First-principles data

We ran DFT (r2SCAN) on cubic YPt₄Ag (No. 216) and found that its mean Bader basin volume (Y) is 14.0 Å³, its mean Bader basin volume (Pt) is 18.7 Å³ and its mean Bader basin volume (Ag) is 17.8 Å³.

We ran DFT (r2SCAN) on orthorhombic ZrPd₂Pt (No. 63) and found that its mean interband ε2 from 800 to 2500 nm is 21.

When orthorhombic SrPtZn₂Al (No. 44) is calculated with DFT (r2SCAN), the elastic constant (C44) is 38.9 GPa, the elastic constant (C55) is 35.7 GPa and the elastic constant (C66) is 18.0 GPa.

When triclinic Na₂LiHgF₆ (No. 1) is calculated with r2SCAN shifted to the HSE06 gap, the refractive index at long wavelengths is 1.75, the electronic permittivity is 3.05, the refractive index at 589 nm is 1.76, the birefringence at long wavelengths is 0.360, the birefringence at 589 nm is 0.774 and the onset of direct absorption at 1 per μm is 1.68 eV.

When monoclinic ScGa₂MoO₆ (No. 15) is calculated with r2SCAN+U, the energy above hull is 13 meV/atom and the density is 5.27 g/cm³.

We ran r2SCAN+rVV10 shifted to the HSE06 gap on SrAu2GeSe2S2 (C2) and found that its refractive index at 589 nm (along b) is 2.71, its refractive index at 589 nm (at 4° from a) is 2.93 and its refractive index at 589 nm (nearly perpendicular to the ab plane) is 3.01.

When trigonal CsCaUBr₆ (No. 163) is calculated with r2SCAN+U shifted to the HSE06 gap, the onset of direct absorption at 1 per μm is 3.34 eV, the calculated onset above band gap is 0.00 eV, the onset of direct absorption at 10 per μm is 3.63 eV, the direct absorption at 589 nm is 0.00 per μm and the efficiency of an ideal solar cell 0.5 μm thick by direct absorption is 1.7 %.

We ran DFT (r2SCAN) on Ca2Cu3AuAs4 (P-4m2) and found that its nearest neighbours (Cu–As) is 2.35 Å, its nearest neighbours (Au–As) is 2.60 Å and its nearest neighbours (Ca–As) is 3.16 Å.